Simulation summary

formula	space group	case	method	remark	result
amorphous In-Ga oxide (In:Ga = 1:2)	-	O atom (bonded to 1 In and 2 Ga; 1.65 Å from the defect) at interstitial H (charge +1; as a hydroxyl; nearest metals Ga at 2.3 Å, Ga at 2.5 Å, Ga at 2.6 Å, In at 2.8 Å and In at 2.9 Å)	HSE06 on r²SCAN geometries	such values missed their lab check; a learned potential made the glass; the sign means little, as η is near 1	nuclear quadrupole coupling constant C_Q of ¹⁷O 3.63 MHz
product complex of the gas-phase abstraction MoH2(EtCp)2 + H → MoH(EtCp)2 + H2	-	S = 1/2	ωB97X-D3(BJ)	-	Mo-H internuclear distance for the bond broken in going from reactants to products 4.10 Å; Mo-H MBO (bond broken on reaction) 0.02; H–H distance (bond formed in the reaction) 0.76 Å; MBO(H–H) for the bond made in the reaction 0.97
an extra K atom in amorphous W64B20N16	-	relaxed from the largest voids, mean over sites	PBEsol on r²SCAN geometries	the same calculation in r2SCAN missed its lab check; a learned potential made the glass; single hops understate the barrier to diffusion	lowest single-hop migration barrier 3.32 eV; saddle-point solution energy of the lowest-barrier hop vs. bulk K 7.77 eV
α-quartz SiO2	P3221	H_{i}–Zr_{Si} pair, net spin moment: 1 μB for charge 0, 0 μB for charge -1, metastable defect configuration for charge 0	HISS	one charge is never the lowest (negative U); one vibration describes it poorly; such barriers missed their lab check, and real ones can be far lower	Eb,n (classical, CC diagram, q = 0 before capture) 0.27 eV; nonradiative electron capture barrier in the Marcus approximation, charge state 0 before capture 0.17 eV
Mo(100) slab with a single Rh-for-Mo substitution at 1.4 Å depth	-	-	RPBE on rescaled rev-vdW-DF2 geometries	the same calculation in rev-vdW-DF2 missed its lab check on pure metals	E_sub (Rh replacing Mo, solid Rh and Mo as references) 0.47 eV; energy change on moving the impurity to this site from an equivalent site 4.6 Å below the surface 0.11 eV
OH-terminated 4H-SiC(0001) (one OH per surface Si atom)	-	band of the antisymmetric deformation of CH3 bonded to N (mixed with the umbrella of CH3 bonded to N; 12 modes per cell) at the reacting site after the step O-H* + Hf(NMe2)4 → O-Hf(NMe2)3* + HNMe2, A_cell = 1.0 nm²	r²SCAN+rVV10	an idealized termination; the product may have lower forms	lowest harmonic frequency in the band 1446 1/cm; ν̃_harm of the band's highest-wavenumber component 1513 1/cm
diamond cubic Si	Fd-3m	N on Si's site next to interstitial Ni, net spin 1 μB at charge 0 and 0 μB at charge -1	HISS	this method missed its lab check	(0/-) defect level above the top of the valence band 0.66 eV; (0/-) defect level below the bottom of the conduction band 0.76 eV
dissociation of adsorbed CH3CH(CH3)NC(CH3)NC(CH3)CH3 into adsorbed CH3CH(CH3)NC(CH3)N and CH3CCH3 on the (101) surface of θ-CuAl2, Al/Cu-terminated	-	-	optB88-vdW//rev-vdW-DF2	not checked against measurements	reaction energy E_rxn, non-interacting separate adsorbates -0.12 eV
H loss from SiH3N(CH3)2* to give SiH2N(CH3)2* and H* on the Si-terminated (112) facet of tetragonal-phase WSi2 already carrying 12.9 O adatoms per nm²	-	lateral cell area: 1.24 nm²	optB88-vdW//rev-vdW-DF2	the same calculation in rev-vdW-DF2 missed its lab check on clean surfaces' barriers; the surface itself rearranges; may include a further rebuilding of the surface; any barrier to entering the layer is left out	apparent activation energy relative to the gas-phase reactant -0.28 eV
zinc-blende SiGe	-	Zn_{i}, an ordered alloy, charge +1, spin 1/2, about Td symmetry, nucleus: Si with 4 Ge at 2.40 Å, 4.63 Å from the atom with the most spin, mean of 12 alike	PBEsol on HSE06 geometries	another electronic state than HSE06's; not a gapped ground state in this method	local spin population from Voronoi analysis 0.004 electrons
unsupported 6-cation-layer (001) slab cleaved from ferroelectric o-ZrO2 (Pca21)	-	polar along c, 1×2 in-plane supercell, 2 ion pairs adsorbed (OH⁻ on the positive side, H⁺ on the negative side), 2 substitutional neodymium on zirconium sites and 1 oxygen vacancy per 53 Å² supercell, dopants in the cation plane nearest the negative polar surface	r²SCAN+rVV10	not checked against measurements	average effective coordination number (ECN) of neodymium atoms 5.2; mean Nd–ligand bond length 2.354 Å; average q_Bader(Nd) 2.17 e; minimum Nd–Nd separation 5.23 Å; d_min(Nd–V_O) 2.06 Å; avg. bond-vector change (far from dopants) 0.01 Å
β-Ga2O3	-	S_{O}–Be_{Ga} pair, minimum-energy configuration at every charge state	DFT-HSE06	not checked against measurements	hydrostatic strain-induced shift in formation energy for charge state q = -1 at ΔV/V = -1.5%, with EF at the valence band maximum 44 meV; hydrostatic strain-induced shift in formation energy for charge state q = -1 at ΔV/V = +1.5%, with EF at the valence band maximum -45 meV; ΔE_form (-2% biaxial strain, (001) plane, q = -1, EF at VBM) -132 meV; ΔE_form (+2% biaxial strain, (001) plane, q = -1, EF at VBM) 8 meV; ΔEf (q = -1, EF = E_VBM) at -1% strain under uniaxial stress along [100] -35 meV; ΔEf (q = -1, EF = E_VBM) at +1% strain under uniaxial stress along [100] 30 meV
amorphous mixed oxide of indium, gallium and zinc in the atomic proportions 1:4:1	-	O atom (bonded to 1 In and 2 Ga; 3.44 Å from the defect) at interstitial H (charge +1; as a hydroxyl; nearest metals Ga at 2.3 Å, In at 2.8 Å, Ga at 3.0 Å, Zn at 3.1 Å and Ga at 3.2 Å)	HSE06 on r²SCAN geometries	such values missed their lab check; a learned potential made the glass; includes a lasting rearrangement of the glass	nuclear quadrupole coupling constant C_Q of ¹⁷O 5.49 MHz
Rh	Fm-3m	F-O pair (F off-centre on a vacant Rh site and interstitial O), 108-site supercell, 2.22 Å apart, sharing no host neighbours, F beside 3 Rh, O beside 3 Rh	DFT-r2SCAN	-	shortest O-Rh interatomic distance 1.92 Å
Sc-substituted wurtzite ZnO (cation-site fraction 8.33%) with compensating cation vacancies (cation-site fraction 4.17%)	-	cell and ions relaxed to zero stress, single Zn42Sc4O48 SQS cell	DFT-r2SCAN	-	unit-cell dimension a 3.275 Å; lattice parameter c 5.139 Å
single interstitial Ga atom in a-Al3O3N	-	charge state +1, averaged over cells	DFT-r2SCAN	a learned potential made the glass	Bader charge of Ga at the transition state of migration 0.53 e; total magnetic moment at the transition state of migration 0.0 μB; closest-atom distance from Ga in the transition-state configuration for migration 1.84 Å; strain energy of the glass at the transition state of migration 5.00 eV
In-Zn-O in the amorphous phase (In:Zn at. ratio 1:5)	-	O atom (of a hydroxyl; neighbours Zn at 2.01 Å (which has 4 O), Zn at 2.09 Å (4 O), In at 2.24 Å (5 O); H at 0.988 Å; 0.99 Å from the defect) at two interstitial H from a split H2 (charge 0; as one H on metal and a hydroxyl; the metals nearest to either H are Zn at 1.6 Å, Zn at 2.4 Å, Zn at 2.5 Å, In at 2.6 Å and In at 2.7 Å)	DFT-r2SCAN	not checked against measurements; a learned potential made the glass; includes a lasting rearrangement of the glass; with the core hole its sign may differ	ΔEB(O 1s, initial state) with respect to the pristine-film O average 0.89 eV; initial-state O 1s core-level binding energy shift relative to the same atom in the defect-free structure 1.64 eV
Rh in place of one Si atom in the top plane of the Si/Ti-terminated TiSi(210) surface	-	axes b < c < a	BEEF-vdW on rescaled rev-vdW-DF2 geometries	the same calculation in rev-vdW-DF2 missed its lab check on pure metals	E_sub (Rh replacing Si, solid Rh and Si as references) 0.94 eV; energy change on moving the impurity to this site from an equivalent site 5.0 Å below the surface -0.11 eV
wurtzite ZnO with Na on 16.7% of the cation sites and B on 16.7% of the cation sites	-	stress-free, one quasi-random Zn32Na8B8O48 cell, single domain	r²SCAN+rVV10	this method missed its lab check	piezoelectric coefficient d33 15.6 pm/V; piezoelectric coefficient d31 -5.8 pm/V; piezoelectric coefficient d15 -11.3 pm/V; piezoelectric strain coefficient d33,f of a laterally clamped film, along c 9.91 pm/V
the reaction Al(C2H5)(EtCp)* → Al(C2H5)* + (EtCp)* on Al/Ru-terminated RuAl(110)	-	-	harmonic transition-state theory on rev-vdW-DF2	this method missed its lab check on barriers	log10 of the site-normalized backward rate constant in s⁻¹ at unit coverages, 300 °C 6.9
gaseous Mo(EtCp)(CO)2	-	name: dicarbonyl(ethylcyclopentadienyl)molybdenum	PBE0-D3(BJ)//ωB97X-D3(BJ)	-	adiabatic electron affinity EA_ad 1.57 eV
aqueous [Ir(C3H4N2)(H2O)5]³⁺ ion	-	octahedral, singlet, ligand bound by 1 ring N, protonated at ring N; ligand, in any protonation state: imidazole	B3LYP-D4/C-PCM with 12 explicit outer waters	a structure keeps a stray imaginary mode	average Ir–N bond distance to the ligand ring 2.014 Å; Ir–water bond distance (avg.) 2.078 Å; count of donated hydrogen bonds to outer-sphere water 10; number of hydrogen bonds donated to the solute by outer-shell water molecules 2
the reaction OH* → H* + O* on Al-terminated NiAl(100)	-	-	harmonic transition-state theory on r²SCAN+rVV10//rev-vdW-DF2	the same calculation in rev-vdW-DF2 missed its lab check on barriers	decadic logarithm of the forward rate coefficient in s⁻¹ at 200 °C 5.5; decadic logarithm of the forward rate coefficient in s⁻¹ at 300 °C 6.8; decadic logarithm of the forward rate coefficient in s⁻¹ at 400 °C 7.8; log10 of the site-normalized backward rate constant in s⁻¹ at unit coverages, 300 °C 2.4
Al(CH3)3Cl* → Al(CH3)3* + Cl* on η2-CuAl(001) (Al/Cu-terminated, axis convention b < c < a)	-	-	RPBE//rev-vdW-DF2	the saddle has no imaginary mode on a rigid slab; an earlier saddle may be higher	transition-state energy relative to the adsorbed reactant 0.50 eV
In-Ga-O in the amorphous phase (In:Ga at. ratio 1:5)	-	Ga atom (bonded to 4 O at 1.83 to 1.88 Å) (the lower in coupling of 2 such), non-defective cell, melt-quench realization 6	HSE06 on r²SCAN geometries	such values missed their lab check; a learned potential made the glass	⁷¹Ga C_Q 13.5 MHz
B1 MgO	-	Pt_{Mg}, charge -1, spin 1/2, about D4h symmetry, nucleus: Mg with 6 O at 2.09 to 2.13 Å, 2.95 Å from the atom with the most spin, mean of 4 alike	DFT-HSE06	the isotropic part lacks core polarization	principal value of A(²⁵Mg) with the lowest magnitude 0.36 MHz; intermediate-magnitude principal value of the ²⁵Mg hyperfine tensor 0.71 MHz; magnesium-25 hyperfine interaction along the principal axis of strongest coupling 0.81 MHz
GaMe3/Ni(100) (bare surface)	-	coverage 1.04 per nm², reacted: split into GaCH3 (on Ni) and 2 × CH3 (on Ni), 2 Ga-C bonds opened	rev-vdW-DF2	the same calculation in r2SCAN+rVV10 missed its lab check; other products may be lower	reactive adsorption energy from the gas (negative if exothermic) -2.51 eV
polar Pca2₁ HfO2 containing Mg on 6.25% of cation sites together with compensating O-site vacancies on 3.12% of O sites	-	(111) thin film under -2% epitaxial strain, equal biaxial, one Hf30Mg2O62 SQS supercell, single-domain, Cartesian 1 along the longest lattice vector of the polar cell, 3 along +P with fluorite as the zero of polarization	r²SCAN+rVV10	-	clamped-ion term e33^(0) 0.53 C m⁻²; internal-relaxation part of the piezoelectric stress coefficient e33 -1.76 C m⁻²; clamped-ion elastic constant C33 475 GPa
amorphous In-Zn oxide (In:Zn = 1:3)	-	81 O atoms, defect-free, quenched sample 6	HSE06 on r²SCAN geometries	such values missed their lab check; a learned potential made the glass	avg. ¹⁷O QCC magnitude (C_Q, all sites) 2.64 MHz; average magnitude of C_Q(¹⁷O) for the 10 O atoms bonded to 3 metals 3.84 MHz; average magnitude of C_Q(¹⁷O) for the 71 O atoms bonded to 4 metals 2.47 MHz
ZnSe (F-43m) with 6.25% of the Se atoms replaced by I (1.4×10²¹ cm⁻³)	-	non-SOC calculation, ordered array of neutral impurities, host at its undoped r2SCAN lattice constants	TASK on r²SCAN geometries	the same calculation in HSE06 missed its lab check; the sampled k-points may miss some valleys	increase in the optical gap ΔEg,opt (undoped host, equal electron density in jellium) 1.284 eV; optical effective mass m*_opt of the dopant-free host with as many extra electrons and a uniform neutralizing background 0.426 m_e; bare free-carrier plasmon energy of the impurity-free host with the same number of added electrons in jellium 2.11 eV
gaseous Sc(NEtMe)2(OH)	-	name: bis(ethylmethylamido)(hydroxo)scandium	binary-encounter-Bethe (BEB) theory on Hartree-Fock orbitals with an ωB97M-V threshold	not checked against measurements	k_ion (Maxwellian electrons, kBT = 2 eV) 9.1e-16 m³/s; k_ion (Maxwellian electrons, kBT = 3 eV) 5.9e-15 m³/s; k_ion (Maxwellian electrons, kBT = 5 eV) 3.5e-14 m³/s; k_ion (Maxwellian electrons, kBT = 10 eV) 1.8e-13 m³/s
V_Si near the polar-face nitrided SiO2–4H-SiC interface	-	0.6 Å into the 4H-SiC from interface 1, the Si face, (0001), of 4H-SiC against nitrided SiO2, at a site bonded to 3 C + 1 N	DFT-HSE06	one site in one model; the defect moves or rebonds away from this site	total spin magnetization in charge state +2 0.00 μB; shortest distance between neighbouring atoms across the vacancy, N-C, charge state +2 1.35 Å